At the r2SCAN level, As2 Nb1 Pd1 (Pnma, #62) shows a CIE 1976 lightness of 75, an a* coordinate in CIELAB color space of 1, a b* (CIELAB color) of 1 and a chroma C* of 1.

At the r2SCAN level, Ga2 K2 Sn1 (I4/mmm, #139) shows an E$_{f}$ of -0.20 eV atom⁻¹.

According to r2SCAN+rVV10, Dy(IO$_{3}$)$_{3}$·2H$_{2}$O (P$\bar{1}$, #2) has an average Bader volume per Dy atom of 12.9 Å3, an average Bader volume per H atom of 1.9 Å3, an average Bader volume per I atom of 16.0 Å3 and an average Bader volume per O atom of 15.0 Å3.

At the r2SCAN+SOC level, BeIn2Se4 (I-4) shows an E$_{g}$ (r2SCAN+SOC) of 1.65 eV.

At the r2SCAN level, P5 Sb1 (P2$_{1}$/m, #11) shows a solar absorptance of an opaque sample of 54 %, a luminous transmittance of a 10 nm thick film of 21 %, a hyperbolic spectral bandwidth Δ(ħω) of 0.00 eV and an average interband dielectric loss factor ε″ over the 800–2500 nm band of 6.4.

According to r2SCAN+rVV10, Np1 Te4 Tl3 (Cmmm, #65) has a magnetic moment of 0.00 μ_B/atom.

At the r2SCAN level, Al1 C2 In1 Zr4 (P$\bar{6}$m2, #187) shows an average Bader charge of Zr of 1.59 e, an average Bader charge of In of -0.95 e, an average Bader charge of Al of -0.96 e and an average Bader charge of C of -2.22 e.

According to r2SCAN+rVV10, Cu2 O5 Ru1 (P4mm, #99) has an average Bader volume per Cu atom of 13.9 Å3, an average Bader volume per Ru atom of 11.4 Å3 and an average Bader volume per O atom of 15.6 Å3.

According to r2SCAN, Al1 Ba2 Ga3 (Cm, #8) has a cell volume per atom of 26.1 Å3/atom.

According to r2SCAN, Ga2 Ir3 Mg2 (R$\bar{3}$m, #166) has a principal EFG component V$_{zz}$ at the Mg site of -1.52 ×10²¹ V/m², an EFG asymmetry parameter η at the Mg site of 0.00, a magnitude of e²qQ/h at the Mg site of 7.29 MHz, a Mg NQR frequency ν$_{NQR}$ (highest line) of 2.19 MHz, a principal EFG component V$_{zz}$ at the Ga site of 8.09 ×10²¹ V/m² and an EFG asymmetry parameter η at the Ga site of 0.00.

According to r2SCAN, Ge1 Li2 Se4 Zr1 (P2/m, #10) has a nearest-neighbour bond length d(Zr–Se) of 2.68 angstrom, a nearest-neighbour bond length d(Ge–Se) of 2.75 angstrom and a nearest-neighbour bond length d(Li–Se) of 2.77 angstrom.

According to r2SCAN+U, Y2NiFeO6 (P21/c) (remark: metallic, and in good metals electrons carry most of the heat) has a ratio of bulk to shear moduli (K/G) of 2.46, a compressional wave velocity of 6.96 km/s, a v$_{t}$ of 3.57 km/s, an average sound velocity of 4.00 km/s, a Debye temperature T$_{D}$ of 536 K and a minimum phonon thermal conductivity of 1.6 W m-1 K-1.